D022-Mn3Ga in I4/mmm, +2% uniaxial strain along [001] | r2SCAN | density of states within about 0.2 eV of the Fermi level 0.534 states/eV per atom | mean Fermi velocity 3.372 10⁵ m/s | spin polarisation near the Fermi level -66.33 % | largest spin moment on one atom 3.818 μB | energy relative to the unstrained cell 1.948 meV/atom | uniaxial stress, positive in tension 2.454 GPa [expt.: unstrained Mn3Ga (D0_22, I4/mmm): ordered moment 3.29 μB (for Mn, 2b site, total magnitude, tilted 21 deg from c-axis, neutron diffraction)]
rocksalt InTe, (111) biaxial strain, ε = -2.4% | LDA | density of states within about 0.2 eV of the Fermi level 0.421 states/eV per atom | mean Fermi velocity 10.82 10⁵ m/s | energy relative to the unstrained cell 7.838 meV/atom | mean in-plane stress, positive in tension -1.788 GPa
Zn2AuAgZr2 in P-6m2, No. 187 | rVV10 | density of states within about 0.2 eV of the Fermi level 0.583 states/eV per atom
LaAl in P63/mmc, on the lattice of SrAl | r2SCAN | density of states within about 0.2 eV of the Fermi level 1.455 states/eV per atom
SnRuGe in F-43m | MS0 | density of states within about 0.2 eV of the Fermi level 0.763 states/eV per atom | mean Fermi velocity 5.000 10⁵ m/s
CrMoTi2 in Fm-3m, No. 225 | LAK (remark: not the ground state) | density of states within about 0.2 eV of the Fermi level 0.786 states/eV per atom | mean Fermi velocity 3.300 10⁵ m/s | spin polarisation near the Fermi level -46.62 % | largest spin moment on one atom 3.276 μB
CaAuZn2 in R3m | LDA | density of states within about 0.2 eV of the Fermi level 0.417 states/eV per atom | mean Fermi velocity 8.047 10⁵ m/s | Drude plasma energy (mean over directions) 6.849 eV | Drude plasma energy (in the basal plane) 7.421 eV | Drude plasma energy (along c) 5.528 eV | resistivity times mean free path, ρλ (mean over directions) 9.996 10⁻¹⁶ Ω m²
L12 Ni3Ge, ε_[111] = -0.8%, uniaxial | WC | density of states within about 0.2 eV of the Fermi level 0.590 states/eV per atom | mean Fermi velocity 1.448 10⁵ m/s
Ca2Au3 in P-3m1 | HISS | density of states within about 0.2 eV of the Fermi level 0.312 states/eV per atom | elastic constant C11 54.38 GPa | elastic constant C12 43.33 GPa | elastic constant C13 28.31 GPa | elastic constant C33 86.32 GPa | elastic constant C44 1.78 GPa
VSn3 in I4/mmm | PBEsol | density of states within about 0.2 eV of the Fermi level 0.824 states/eV per atom | mean Fermi velocity 4.009 10⁵ m/s | spin polarisation near the Fermi level 39.61 %
Bi4Ga4HgTe in R3m, No. 160, at the lattice parameters of HgGa4Sb4Te | r2SCAN | density of states within about 0.2 eV of the Fermi level 0.036 states/eV per atom
GaZr2Mg in P4/mmm, No. 123 | SG4 | density of states within about 0.2 eV of the Fermi level 0.779 states/eV per atom
211 MAX phase AlTa2C, +2.4% (10-10) biaxial strain, out-of-plane dimension fixed | r²SCAN+SOC | density of states within about 0.2 eV of the Fermi level 0.356 states/eV per atom | energy relative to the unstrained cell 23.46 meV/atom | mean in-plane stress, positive in tension 10.38 GPa
CuIrW in P4/nmm, No. 129 | HISS+SOC | density of states within about 0.2 eV of the Fermi level 0.509 states/eV per atom
InGa2N2As in Imm2, -1.5% biaxial strain in the (001) plane | MS-PBEl | density of states within about 0.2 eV of the Fermi level 0.162 states/eV per atom | energy relative to the unstrained cell 2.929 meV/atom | mean in-plane stress, positive in tension -2.036 GPa
TaTi2C3 in P-3m1, No. 164 | PBEsol | density of states within about 0.2 eV of the Fermi level 0.257 states/eV per atom